Calculated properties

monoclinic TaPO (space group No. 14) by DFT-PBE → electronic density of states near the Fermi level (within about 0.4 eV) 0.351 states/eV per atom, polycrystalline shear modulus in the Voigt-Reuss-Hill approximation 36.40 GPa, Young's modulus (Voigt–Reuss–Hill average) 101.0 GPa, Poisson's ratio from the Hill-averaged bulk and shear moduli 0.388, speed of sound (longitudinal, polycrystalline) 4.777 km/s, v_t (polycrystal) 2.047 km/s
NbMoS4 (space group P-6m2), Bi substituting for S (next to 3 Mo), 6.25% Bi by LAK → electronic density of states near the Fermi level (within about 0.4 eV) 0.457 states/eV per atom